DFT results

Crystal; Case; Functional; Remark; O K-edge absorption onset shift relative to the same atom without the defect [eV]; ΔE_centroid (O K-edge XAS, relative to the same atom without the defect) [eV]
amorphous 3:1:1 indium-gallium-zinc oxide; "O atom (of a hydroxyl; neighbours In at 2.18 Å (which has 6 O), In at 2.23 Å (5 O), In at 2.32 Å (5 O); H at 0.998 Å; 1.0 Å from the defect) at interstitial H (charge +1; as a hydroxyl; nearest metals In at 2.6 Å, Ga at 2.7 Å, In at 2.7 Å, In at 2.9 Å and In at 3.0 Å)"; r²SCAN with a full core hole; "such values missed their lab check; a learned potential made the glass"; 2.00; 0.90
amorphous gallium zinc oxide with an atomic Ga:Zn ratio of 2:1; "O atom (neighbours Ga at 1.84 Å (which has 4 O), Ga at 1.89 Å (3 O), Zn at 2.05 Å (4 O); 2.44 Å from the defect) at an O vacancy (charge 0; the missing O was bonded to 2 Ga and 1 Zn; nearest metals Ga at 1.4 Å, Ga at 1.7 Å, Zn at 2.1 Å, Ga at 3.5 Å and Ga at 3.8 Å)"; r²SCAN with a full core hole; "such values missed their lab check; a learned potential made the glass"; 0.14; 0.24
amorphous 2:2:1 indium-gallium-zinc oxide; "O atom (of a hydroxyl; neighbours Ga at 1.86 Å (which has 4 O), In at 2.09 Å (6 O); H at 1.034 Å; 1.03 Å from the defect) at interstitial H (charge +1; as a hydroxyl; nearest metals Ga at 2.5 Å, Ga at 2.5 Å, In at 2.6 Å, Ga at 2.7 Å and In at 3.1 Å)"; r²SCAN with a full core hole; "such values missed their lab check; a learned potential made the glass"; 1.51; 1.12
amorphous 2:1:2 indium-gallium-zinc oxide; "O atom (of a hydroxyl; neighbours Zn at 1.99 Å (which has 4 O), Ga at 2.05 Å (6 O), Zn at 2.08 Å (5 O); H at 0.969 Å; 0.97 Å from the defect) at interstitial H (charge +1; as a hydroxyl; nearest metals Zn at 2.3 Å, Ga at 2.5 Å, Zn at 2.5 Å, In at 2.7 Å and Ga at 2.9 Å)"; LAK with a full core hole on r²SCAN geometries; "such values missed their lab check; a learned potential made the glass"; 0.99; 0.79